DFT results

trigonal In$_2$NAs in No. 156
functional: PBE+D3
N(E) within ~0.2 eV of E$_F$: 0.198 states/eV per atom

Zr2S3Se, sheet, on the lattice of Mo2S3Se
functional: PBEsol
N(E) within ~0.2 eV of E$_F$: 0.435 states/eV per atom